Q: What does r2SCAN+rVV10 with HSE06 band edges give for DyNiSb (110) covered by t-HfO2 (100) (remark: 4f levels left out)?
A: The valence band offset of the film with respect to the substrate is -4.52 eV and the conduction band offset of the film with respect to the substrate is 1.36 eV.

Q: What does r2SCAN+rVV10 with HSE06 band edges give for P21/c TaON(100) on Fm-3m SrO(100)?
A: The valence band offset of the film with respect to the substrate is 0.72 eV and the conduction band offset of the film with respect to the substrate is -0.98 eV.

Task: estimate the r2SCAN+rVV10 with HSE06 band edges result for InAs (110) covered by AlInAs2 (100) [zincblende (110)] (remark: not checked against measurements).
Answer: valence band offset of the film with respect to the substrate -0.24 eV and conduction band offset of the film with respect to the substrate 0.86 eV

Task: estimate the r2SCAN+rVV10 with HSE06 band edges result for InNbO4 (110) covered by La2Zr2O7 (110).
Answer: valence band offset of the film with respect to the substrate 0.35 eV and conduction band offset of the film with respect to the substrate 1.03 eV

Q: What does r2SCAN+rVV10 with HSE06 band edges give for Ba3P4 (010) covered by GdVO4 (100) (remark: 4f levels left out)?
A: The valence band offset of the film with respect to the substrate is -3.94 eV and the conduction band offset of the film with respect to the substrate is -0.55 eV.

Task: estimate the r2SCAN+rVV10 with HSE06 band edges result for Li3TaO4 (010) covered by B6O (10-11).
Answer: valence band offset of the film with respect to the substrate 2.69 eV and conduction band offset of the film with respect to the substrate -0.67 eV

Task: estimate the r2SCAN+rVV10 with dielectric-dependent hybrid r2SCAN band edges result for I-42d CuInSe2(101) on I-42d ZnSnP2(101), fit 2 (remark: this method missed its lab check).
Answer: valence band offset of the film with respect to the substrate -0.33 eV and conduction band offset of the film with respect to the substrate -1.33 eV

Q: What does r2SCAN+rVV10 with HSE06 band edges give for MgSiN2 (100) covered by Ba3P4 (010)?
A: The valence band offset of the film with respect to the substrate is 1.86 eV and the conduction band offset of the film with respect to the substrate is -2.66 eV.

Q: What does r2SCAN+rVV10 with HSE06 band edges give for SiS2 (100) covered by BaF2 (111)?
A: The valence band offset of the film with respect to the substrate is -2.43 eV and the conduction band offset of the film with respect to the substrate is 2.53 eV.

Q: What does r2SCAN+rVV10 with HSE06 band edges give for BaPdS2 (010) covered by Ba2PdF6 (111)?
A: The valence band offset of the film with respect to the substrate is -2.48 eV and the conduction band offset of the film with respect to the substrate is 0.34 eV.

As measured, the interface of Ge with CuInSe2 has a valence band offset of 0.48 eV (Ge's edge is the higher, amorphous Ge on fractured CuInSe2, staggered gaps, photoemission).
Task: estimate the r2SCAN+rVV10 result for Ge (110) covered by CuInSe2 (110).
Answer: valence band offset of the film with respect to the substrate -0.44 eV

Q: What does r2SCAN+rVV10 with HSE06 band edges give for rhombohedral LaAlO3 (10-14) covered by NaI (110)?
A: The valence band offset of the film with respect to the substrate is 1.03 eV and the conduction band offset of the film with respect to the substrate is 0.25 eV.

Task: estimate the r2SCAN+rVV10 with HSE06 band edges result for ZnO (11-20) covered by InGa3N4 (010) [wurtzite (11-20)].
Answer: valence band offset of the film with respect to the substrate 1.00 eV and conduction band offset of the film with respect to the substrate 0.66 eV

Q: What does r2SCAN+rVV10 with HSE06 band edges give for CuBSe2 (101) covered by BaSiN2 (010)?
A: The valence band offset of the film with respect to the substrate is 0.91 eV and the conduction band offset of the film with respect to the substrate is 2.71 eV.

Task: estimate the r2SCAN+rVV10 with HSE06 band edges result for Fm-3m MgO(100) on C2/m Ga2O3(100).
Answer: valence band offset of the film with respect to the substrate 0.51 eV and conduction band offset of the film with respect to the substrate 3.03 eV

Q: What does r2SCAN+rVV10 with HSE06 band edges give for I-42m Zr3GeO8(001) on P2/c InTaO4(010)?
A: The valence band offset of the film with respect to the substrate is 0.15 eV and the conduction band offset of the film with respect to the substrate is 0.50 eV.